Calculated properties

kesterite Cu₂ZnSiS₄ (space group I-4), same cell size and shape as Cu₂ZnGeS₄; PBEsol; elastic Debye temperature θD: 390.5 K
CrMo3 (space group Fm-3m), at 5 GPa; optB88-vdW (remark: doubtful); mean Fermi speed: 3.516 10⁵ m/s